Within PBEsol ΔSCF on r2SCAN+rVV10 geometries, a C atom (in C12H30N4W; bonded to 3 H and C; 4.7 Å above the adsorbate-free surface's top heavy atom; one of 3 alike) of reacted W(NtBu)2(NMe2)2 (turned into C12H31N4OW (with OH from the slab, on Hf and O)) on hydroxyl-covered monoclinic HfO2(-111) with OH densities of 2.3 nm⁻² (terminal) and 2.3 nm⁻² (bridging) (surface coverage 0.57 nm⁻²) (remark: not checked against measurements; other products may be lower) is found to have a core-level C 1s binding-energy shift (relative to C bonded to 3 H and C in gaseous W(NtBu)2(NMe2)2) of 0.17 eV. The etch step (*O)3SiF + HF(g) → (*O)2SiF2 + *OH (HF breaking the Si-O back bond) on (101) face of α-cristobalite SiO2 carrying 4.9 NH2 per nm² (periodic slab with a lateral area of 1.63 nm²) was studied in HSE06-D3(BJ)//r2SCAN+rVV10 (remark: not checked against measurements; the surface is metastable, as it has a lower form), where its initial-state adsorption energy Ead (negative for binding) equals -0.63 eV, its product energy minus the sum of the isolated reactant energies equals 0.22 eV and its energy of reaction from isolated reactants to product at the most favorable site sampled equals -0.37 eV. Within DFT-r2SCAN, an In atom (bonded to 5 O at 2.10 to 2.26 Å) in amorphous indium gallium zinc oxide with an atomic ratio of In:Ga:Zn = 3:1:1 (quenched structure 7, no defects) (remark: such values missed their lab check, which had only other elements; a learned potential made the glass) is found to have a C_Q (e²qQ/h) of ¹¹⁵In of -252 MHz and an electric field gradient asymmetry parameter of 0.45. Within ωB97M-V//r2SCAN+rVV10, the reaction H2S → SH* + H* (dissociative adsorption) on GaN(10-10) clean surface (0.99 nm² slab cell) (remark: not checked against measurements) is found to have a reaction energy with the separated reactants as the zero of energy, to the product of -2.88 eV. CH2C on the (111) surface of iridium precovered with 3.9 nitrogen atoms per nm² (simulation cell of 1.03 nm² in the surface plane) was studied in r2SCAN+rVV10//rev-vdW-DF2 (remark: the same calculation in rev-vdW-DF2 missed its lab check on clean surfaces), where its formation energy with CH4(g) and H2(g) as reference states equals 1.85 eV and its coverage-induced change in adsorption energy from the clean surface (positive if weaker) equals 0.43 eV. the protonolysis channel of the gas-phase WCl6 + (CH3)3CNH2 reaction leading to W((CH3)3CNH)Cl5 + HCl was studied in PW6B95-D3(BJ)//ωB97X-D3(BJ) (remark: the same calculation in ωB97M-V missed its lab check on activation energies), where its ΔH‡(298 K) relative to separated reactants on the singlet surface equals 83.9 kJ/mol. An ordered alloy with Be on 1 of 16 Mo sites in Mo (#229) (charge-neutral Mo15Be cell with Pm-3m symmetry, uniaxial tensile loading along [100], all other stress components relaxed to zero) was studied in DFT-r2SCAN, where its ε_trans along [010] at ε_axial = +1% equals -0.3 %, its ε_trans along [010] at ε_axial = +2.5% equals -0.7 %, its ε_trans along [010] at ε_axial = +5% equals -1.3 %, its ε_trans along [010] at ε_axial = +7.5% equals -2.0 %, its ε_trans along [010] at ε_axial = +10% equals -2.7 % and its ε_trans along [010] at ε_axial = +12.5% equals -3.5 %. The As–H complex (As_Ga–H_i) in zinc-blende GaAs (#216) (charge +1, C3v symmetry, local vibrational mode: the 2nd highest of 2, a bend or wag of H across its bond to As, 2-fold degenerate) was studied in RPBE at r2SCAN's lattice, where its harmonic vibrational frequency (64-site supercell, single k-point) equals 688 cm-1. Within DFT-r2SCAN, TiO2 (I41/amd) (anatase structure, in shear on (010) along [100], other stresses relaxed) (remark: past the first instability in r2SCAN) is found to have a strain normal to the shear plane at 17.5% shear strain of -0.3 %, a strain normal to the shear plane at 21% shear strain of -0.3 %, a strain normal to the shear plane at 24.5% shear strain of -0.3 %, a strain normal to the shear plane at 28% shear strain of -0.3 %, a strain normal to the shear plane at 31.5% shear strain of -0.1 % and a strain normal to the shear plane at 35% shear strain of 0.2 %. A free-standing 2.94 nm thick (110) film of MoSi2 (#139) (13 atomic layers thick, top surface covered by an ordered oxygen overlayer at 5.6 atoms nm⁻², T = 300 K, current ∥ [1-1-1], from atomic-sphere projections) was studied in DFT-r2SCAN, where its ballistic conductance projected onto the O adsorbate, normalized to the total equals 2.1 %, its relative contribution of atomic layer 1 from the top (molybdenum and silicon) to the ballistic conductance equals 18.9 %, its relative contribution of atomic layer 2 from the top (molybdenum and silicon) to the ballistic conductance equals 5.9 %, its relative contribution of atomic layer 3 from the top (molybdenum and silicon) to the ballistic conductance equals 4.6 %, its relative contribution of atomic layer 4 from the top (molybdenum and silicon) to the ballistic conductance equals 4.5 % and its relative contribution of atomic layer 5 from the top (molybdenum and silicon) to the ballistic conductance equals 4.1 %. SiH2I2 adsorbed on bare β-Si3N4(0001) (coverage 0.67 per nm², intact) was studied in rev-vdW-DF2//r2SCAN+rVV10 (remark: not checked against measurements; the surface is metastable, as it has a lower form; at best metastable, as a reacted form is lower in r2SCAN+rVV10), where its adsorption energy E_ads (negative = exothermic) equals -1.39 eV. the reaction SiH3Cl* → SiH2Cl* + H* on Co/Si-terminated CoSi(100) precovered with 3.4 CH2CHCH2 per nm² (1.17 nm² cell) was studied in optB88-vdW//rev-vdW-DF2 (remark: the same calculation in rev-vdW-DF2 missed its lab check on clean surfaces' barriers; the layer rearranges into a higher form than its reference, and a lower one may exist), where its reverse activation barrier from the separately adsorbed products equals 0.52 eV, its transition-state level on the energy profile, with the gas-phase reactant as zero equals -0.68 eV and its transition-state destabilisation relative to the clean surface, both energies referenced to the gas (positive = less stable) equals 0.44 eV. A Zn atom (neighbours O at 1.94, 1.96 and 1.97 Å; H at 1.63 Å; nearest metal Zn at 2.73 Å; 1.63 Å from the defect) at interstitial H (charge -1; as H on metal; nearest metals Zn at 1.6 Å, Zn at 1.6 Å, Zn at 2.6 Å, Zn at 2.7 Å and Zn at 2.9 Å) in amorphous InZnO_x (In/Zn = 1/5) was studied in HSE06 on r2SCAN geometries (remark: such values missed their lab check; a learned potential made the glass; the structure isn't a minimum in HSE06; usually not the lowest form at this charge; includes a lasting rearrangement of the glass), where its nuclear quadrupole coupling constant C_Q of ⁶⁷Zn equals 20.5 MHz and its electric field gradient asymmetry parameter equals 0.72. Within r2SCAN ΔSCF, Ga incorporated on the Si sublattice paired with vanadium incorporated on the Si sublattice in 4H-SiC (#186) (4H polytype, charge 0, on the Si site with 4 C at 1.89 to 1.90 Å and the Si site with 4 C at 1.88 to 1.89 Å, atom: Ga with 4 C at 1.98 to 2.05 Å, part of the defect) (remark: such values missed their lab check, which had only other elements) is found to have a Ga 2p core-level binding energy shift relative to substitutional Ga on the Si site in charge state -1 of 0.59 eV, an initial-state component of the Ga 2p XPS chemical shift, referenced to gallium substituting for silicon in the -1 charge state of 0.64 eV and a core-hole screening contribution to the Ga 2p binding-energy shift with respect to substitutional Ga_Si with charge -1 of -0.05 eV. Within r2SCAN + T-matrix and Boltzmann transport, Pt incorporated on the Al sublattice (Pt_Al) in wurtzite AlN (#186) (charge state +1, 2 unpaired electrons, free-carrier scattering neglected, defect concentration 1 × 10²⁰ cm⁻³) (remark: this method missed its lab check on dopants that give free carriers; leaves out scattering by the defect's spin or reorientation) is found to have an avg. phonon-defect scattering rate (ΔM only, f = 2 THz) of 8.6 ns⁻¹, an avg. phonon-defect scattering rate (ΔM only, f = 3 THz) of 170 ns⁻¹, an avg. phonon-defect scattering rate (ΔM only, f = 4 THz) of 520 ns⁻¹, an avg. phonon-defect scattering rate (ΔM only, f = 6 THz) of 85 ns⁻¹, an avg. phonon-defect scattering rate (ΔM only, f = 8 THz) of 56 ns⁻¹ and an avg. phonon-defect scattering rate (ΔM only, f = 12 THz) of 76 ns⁻¹. Within TASK on r2SCAN geometries, the F-43m AlSb host with cadmium incorporated at 3.12% of the aluminum lattice positions (5.4×10²⁰ cm⁻³) (ordered neutral dopants, r2SCAN+rVV10 lattice parameters of the pristine host, spin-orbit coupling neglected) (remark: not checked against measurements) is found to have a distance of the Fermi level below the top of the valence band when as many holes are added to the undoped host's rigid bands of 0.181 eV and a g(EF) of the undoped host in the rigid-band model at equal hole concentration of 4.5e+21 per eV per cm³. Within DFT-HSE06, Bi incorporated on the Y sublattice (Bi_Y) in cubic Y2O3 (charge +1, spin 1/2, on the Y site with 6 O at a mean 2.28 Å, about S6 symmetry, nucleus: Y with 6 O at 2.28 to 2.30 Å, 5.31 Å from the atom with the most spin, mean of 6 alike) (remark: this charge is never the stable one) is found to have a net spin within the atom's Voronoi cell of 0.000 electrons. Within r2SCAN on HSE06 geometries, Os incorporated on the Zr sublattice (Os_Zr) in m-ZrO2 (charge +3, spin 1/2, about C1 symmetry, nucleus: O with 1 Os at 1.96 Å and 2 Zr at 2.16 to 2.17 Å, 1.96 Å from the atom with the most spin) is found to have a CQ(¹⁷O) of -6.50 MHz and a net spin within the atom's Voronoi cell of 0.023 electrons. The Sb–Te complex (Sb_Si–Te_Si) in Si-I (total magnetization (μB): 0 for q = +3, 1 for q = +2) was studied in HISS (remark: the pair isn't bound at some charges; such values missed their lab check), where its structural relaxation energy of the q = +3 state from the atomic positions of the q = +2 state equals 0.27 eV, its Huang–Rhys factor in charge state +3, starting from the geometry of charge state +2 equals 14, its effective phonon energy at charge +3, +3/+2 configuration coordinate equals 18 meV, its structural relaxation energy of the q = +2 state from the atomic positions of the q = +3 state equals 0.22 eV, its Huang–Rhys factor in charge state +2, starting from the geometry of charge state +3 equals 16 and its effective phonon energy at charge +2, +3/+2 configuration coordinate equals 14 meV. a ferroelectric o-phase (Pca21) ZrO2 (001) layer between two grounded Ti-terminated TiN (111) contacts (8 cation planes thick, rock-salt TiN strained to fit the film, abrupt single-domain model, polarization counted from cubic fluorite, with 1/2 O added and 1/2 H added for each outermost cation at its top interface, polarized toward the top interface) was studied in PBEsol on r2SCAN+rVV10 geometries (remark: not checked against measurements; a band edge is near the Fermi level in r2SCAN+rVV10, so carriers may spill into the film in the reference capacitor; electrons in the film probably pin an interface's barrier in the reference capacitor), where its Δ(E_CBM − EF) at the top interface relative to the stoichiometric termination equals 0.33 eV. A surface Ge atom (bonded to 2 H and 2 Si; 0.1 Å above the adsorbate-free surface's top heavy atom) beside intact adsorbed NH on Si0.5Ge0.5(100)-(2×1) slab whose dimer atoms each carry one H (surface coverage 0.82 nm⁻²) was studied in PBEsol ΔSCF on r2SCAN+rVV10 geometries (remark: one random arrangement of the alloy; a 3p hole stands in for the 3d one; at best metastable, as a reacted form is lower; a bond of the surface opens), where its BE(Ge 3d5/2) relative to E_vac of the surface prior to adsorption (single-line experimental calibration) equals 34.08 eV and its germanium 3d5/2 core-electron binding energy shift (ΔCEBE) from the same level in the substrate equals 0.39 eV. Within PBEsol on r2SCAN geometries, an extra Ta atom in hydrogenated amorphous silicon carbonitride (SiCN:H) with 39% H (charge 0, mean over cells' lowest sites) (remark: not checked against measurements; the glass is a bond-switching model; this method may prefer other sites) is found to have an incorporation energy with respect to bulk Ta of 2.31 eV and a solution energy relative to a free Ta atom of -6.62 eV. Within DD-RSH-CAM, Cu incorporated on the Si sublattice (Cu_Si) in zircon (ZrSiO4) (remark: less sure for a partly filled d or f shell; this method missed its lab check) is found to have a (+/0) thermodynamic transition level above the valence band edge of 1.82 eV, a (+/0) thermodynamic transition level below the conduction band edge of 6.18 eV, a (0/−) thermodynamic transition level above the valence band edge of 2.43 eV, a (0/−) thermodynamic transition level below the conduction band edge of 5.57 eV, a (−/2−) thermodynamic transition level above the valence band edge of 3.09 eV and a (−/2−) thermodynamic transition level below the conduction band edge of 4.91 eV. A Br interstitial (Br_i) in Ni3Al (#221) (HBr/H2 atmosphere at 1 bar per gas, in the absence of compound formation) was studied in RPBE on rescaled r2SCAN geometries (remark: not checked against measurements; run without spin, though r2SCAN would give the crystal moments; the small cell strains the interstitial, raising its energy), where its log10 of the bromine solubility (atoms per host atom) at 100 °C equals -87.2, its log10 of the bromine solubility (atoms per host atom) at 400 °C equals -50.8 and its log10 of the bromine solubility (atoms per host atom) at 800 °C equals -33.8.